Calculated properties

pristine rhodium (111) substrate, surface Rh atom (bonded to 9 Rh, and to O of the adsorbate; 0.1 Å above the adsorbate-free surface's top heavy atom) beside intact adsorbed SO2, coverage 1.01 per nm² by r2SCAN+rVV10 -> shortest bond length Rh-Rh 2.65 Å, longest bond length Rh-Rh 2.76 Å, bond length Rh-O (to the adsorbate) 2.14 Å